Computed values

Crystal  Symmetry  Case  Method  Remark  a_iso(⁷³Ge) [MHz]  Anisotropic ⁷³Ge hyperfine coupling constant b (A∥ = a + 2b) [MHz]
A-type lanthanum oxide  -  vacancy–Ge complex (v_O–Ge_La), charge 0, spin 1/2, on the O site with 4 La at a mean 2.39 Å, about Cs symmetry, nucleus: Ge with 2 O at 1.91 Å, part of the defect and with the most spin  PBEsol on HSE06 geometries  this charge is never the stable one; the isotropic part lacks core polarization  -10.1  -21.5
diamond-cubic germanium  -  Bi-vacancy complex (v_Ge–Bi_Ge), at the measured lattice, charge -2, spin 1/2, about Cs symmetry, nucleus: Ge with 4 Ge at 2.46 to 2.52 Å, 2.52 Å from the atom with the most spin, mean of 2 alike  PBEsol on HSE06 geometries  probably depends on the cell's size; sensitive to the k-mesh; the isotropic part lacks core polarization  -13.0  -2.28
zinc-blende GeSi  -  Cd-for-Si substitution, an ordered alloy, charge 0, spin 1, about C3v symmetry, nucleus: Ge with 3 Si at 2.37 Å and 1 Cd at 2.50 Å, 4.21 Å from the atom with the most spin  PBEsol on HSE06 geometries  the ground state is unsure; probably depends on the cell's size; rough, as it's sensitive to the k-mesh; the isotropic part lacks core polarization  2.37  0.33
alpha-quartz germanium dioxide  -  Y–N complex (Y_Ge–N_O), charge +1, spin 1/2, about C1 symmetry, nucleus: Ge with 4 O at 1.70 to 1.84 Å, 2.73 Å from the atom with the most spin  PBEsol on HSE06 geometries  a lower, rearranged state exists; the isotropic part lacks core polarization  5.83  -0.30
alpha-alumina  R-3c, #167  Ge–Ga complex (Ge_Al–Ga_Al), charge 0, spin 1/2, about C3 symmetry, nucleus: Ge with 6 O at 1.97 to 2.12 Å, part of the defect and with the most spin  DD-PBE0 on HSE06 geometries  this charge is never the stable one; the isotropic part lacks core polarization  -1689  -0.55
wurtzite GaN  P63mc  Ge on Ga's site next to Mn on Ga's site, charge 0, spin 5/2, about C1 symmetry, nucleus: Ge with 4 N at 1.83 to 1.89 Å, part of the defect, 3.21 Å from the atom with the most spin  r²SCAN on HSE06 geometries  the isotropic part lacks core polarization  -2.25  -0.07
4H-SiC  P63mc  Ge on Si's site next to vanadium (V, which isn't a vacancy) on Si's site, 4H polytype, charge 0, spin 1/2, on the hexagonal site of Si and the quasi-cubic site of Si, about Cs symmetry, nucleus: Ge with 4 C at 1.95 to 1.97 Å, part of the defect, 3.14 Å from the atom with the most spin  DFT-HSE06  the isotropic part lacks core polarization  -0.52  0.16
wurtzite aluminum nitride  P6_3mc, #186  Ge–Be complex (Ge_Al–Be_Al), charge +1, spin 1/2, about C1 symmetry, nucleus: Ge with 4 N at 1.87 to 1.88 Å, part of the defect, 3.75 Å from the atom with the most spin  DFT-HSE06  the isotropic part lacks core polarization  0.49  -0.06